First-principles data

- elementary step cyclo[C(CH2CH3)(O)CCHCHCHCH]* → cyclo[C(CH2CH3)(O)CCCHCHCH]* + H* on the Mo(321) surface: RPBE//rev-vdW-DF2 (remark: not checked against measurements) ΔE_rxn (species adsorbed separately) -0.78 eV
- the reaction RuO(dmpd)* → RuO* + dmpd* on Ru(10-15), dmpd: 2,4-dimethylpentadienyl: rev-vdW-DF2 (remark: this method puts whole depositions too far uphill) ΔE_rxn (species adsorbed separately) -0.83 eV